Sc2MnVO6 (R3)
functional: DFT (PBEsol)
formation energy: -2.79 eV per atom

FeSn2 (Fddd), spins ferromagnetic
functional: DFT (PBEsol)
formation energy: -0.03 eV per atom

Na2IrBr5 (P4/mmm, #123)
functional: DFT (r2SCAN)
formation energy: -1.00 eV per atom

TiSiC2 (R3m)
functional: RPA@r2SCAN
formation energy: 0.40 eV per atom

SnZnSSe (P2/m, #10)
functional: DFT (r2SCAN)
formation energy: -0.44 eV per atom

Ba5Mg (Cmmm, #65)
functional: PET-OMat-S (machine-learned potential)
formation energy: 0.04 eV per atom

Pd9SnPb2 (P-3m1, #164)
functional: mBEEF
remark: doubtful: it includes the strain energy of another functional's geometry
formation energy: -0.40 eV per atom

BaHfBi2O8 (C2/m, #12)
functional: DFT (PBEsol)
formation energy: -1.81 eV per atom

PtSnSe3 (P1, #1), P1 order
functional: MACE-MPA-0 (machine-learned potential)
remark: doubtful: it includes the strain energy of another functional's geometry
formation energy: -0.19 eV per atom

hexagonal SrNiO3
functional: DFT (PBEsol)
formation energy: -1.76 eV per atom

Cu3PS4 (I-42m, #121)
functional: DFT (PBEsol)
formation energy: -0.32 eV per atom

BeCd3SeTe3 (Cm, #8)
functional: hybrid DFT (HSE06)
formation energy: -0.56 eV per atom

Hf3ZrIn2C2 (P-3m1), P-3m1 order with 17% unlike pairs
functional: PET-OMat-S (machine-learned potential)
formation energy: -0.74 eV per atom

PdCuAsSeS (Cmc2_1, #36)
functional: DFT (r2SCAN)
formation energy: -0.36 eV per atom

MgY2Se4 (I-4, #82)
functional: DFT (PBEsol)
formation energy: -1.40 eV per atom

MgSn2Zn3O6 (P4mm)
functional: PBEsol+D3(BJ)
remark: doubtful: it includes the strain energy of another functional's geometry
formation energy: -1.33 eV per atom

HfPd2Cu (P4/mmm)
functional: BEEF-vdW
formation energy: -0.55 eV per atom

TaRh2Al5 (I4/mmm, #139)
functional: hybrid DFT (HSE06)
formation energy: -0.83 eV per atom

TaNbSn4 (I422)
functional: hybrid DFT (HSE06)
formation energy: -0.08 eV per atom

Ca3Nb2TiO9 (P-3m1, #164)
functional: MACE-MPA-0 (machine-learned potential)
formation energy: -2.95 eV per atom

AgIn2PSe2 (I-4m2, #119)
functional: DFT (r2SCAN)
formation energy: -0.47 eV per atom

MAX-phase V2GaC
functional: r2SCAN+SOC
formation energy: -0.62 eV per atom

Sb2Te2Se (Immm, #71)
functional: PBEsol+D3(BJ)
formation energy: -0.09 eV per atom

Ga4AlBP6 (P3m1, #156)
functional: hybrid DFT (HSE06)
formation energy: -0.40 eV per atom

MnAlB (Cmmm, #65)
functional: DFT (PBEsol)
formation energy: -0.43 eV per atom

ordered InAs0.4Sb0.6 (R-3m, #166)
functional: BEEF-vdW
remark: doubtful: it includes the strain energy of another functional's geometry
formation energy: 0.04 eV per atom

Mg4Ta2Pd3Pt3 (P4/mmm)
functional: DFT (r2SCAN)
formation energy: -0.70 eV per atom

TiIrCoPt (F-43m, #216)
functional: MACE-MPA-0 (machine-learned potential)
formation energy: -0.31 eV per atom

H4Hg2N2BrCl (Pmm2)
functional: rev-vdW-DF2
formation energy: -0.36 eV per atom

In2SnSTe2 (P3m1)
functional: DFT-LDA
remark: doubtful: it includes the strain energy of another functional's geometry
formation energy: -0.33 eV per atom

Lu5Cu4Al (P4/mmm, #123)
functional: r2SCAN+SOC
formation energy: -0.32 eV per atom

Sc3Li4 (I4/mmm, #139)
functional: MS-PBEl
remark: doubtful: it includes the strain energy of another functional's geometry
formation energy: 0.13 eV per atom